| Compound | Symmetry | Functional | E − E(Pmma ordering) [meV per atom] |
|---|---|---|---|
| zincblende SiGe | - | PET-MAD-S 1.6 (machine-learned potential) | 8.854 |
| ZrNbN2 | Pmmn | SevenNet-0 (machine-learned potential) | -9.381 |